an O vacancy near the interface of Al2O3 on In0.5Ga0.5As(110), 0.3 Å into the amorphous Al2O3 from interface 1, the upper (110) face of In0.5Ga0.5As against Al2O3, at a site bonded to 2 Al + 1 Ga / HISS (remark: one site in one model; includes a wider rearrangement of the stack; the carrier is trapped on other atoms nearby; not converged with the cell's size; the same calculation in HSE06 missed its lab check) / transition level above valence band of In0.5Ga0.5As (+1/0) 0.10 eV
V_As near the In₀.₅Al₀.₅As/In₀.₅Ga₀.₅As(001) interface, with the In₀.₅Al₀.₅As pseudomorphic, 6.6 Å deep in In₀.₅Ga₀.₅As from interface 1, site coordinated by 2 Ga and 2 In / DFT-HSE06 (remark: one site in one model; one charge is only metastable; the defect moves or rebonds away from this site; not converged with the cell's size; this method missed its lab check) / transition level above valence band of In0.5Ga0.5As (-1/-3) 1.08 eV / transition level below conduction band of In0.5Ga0.5As (-1/-3) -0.56 eV / transition level above valence band of In0.5Al0.5As (-1/-3) 1.3 eV / transition level below conduction band of In0.5Al0.5As (-1/-3) 0.03 eV / transition level above valence band of In0.5Ga0.5As (-2/-3) 0.99 eV / transition level below conduction band of In0.5Ga0.5As (-2/-3) -0.47 eV
P_In near the pseudomorphic In₀.₅Ga₀.₅As/InP(001) heterointerface, 6.8 Å deep in InP, measured from interface 1, 4-fold coordinated by P / DFT-r2SCAN (remark: one site in one model; one charge is only metastable; the same calculation in HSE06 missed its lab check) / transition level above valence band of In0.5Ga0.5As (+2/+1) 0.23 eV / transition level above valence band of In0.5Ga0.5As (+1/0) 0.40 eV / transition level above valence band of In0.5Ga0.5As (0/-1) 0.97 eV